- Re3B on 6H-SiC(0001): r²SCAN interfacial energy γ 2.63 J m-2
- O-terminated diamond(111)/Sc2Pt interface: r²SCAN interfacial energy γ -6.51 J m-2
- 4H-SiC(0001)/RuO2 interface: r²SCAN interfacial energy γ -3.60 J m-2
- 3C-SiC(100)/ErPt3 interface: r²SCAN interfacial energy γ 0.96 J m-2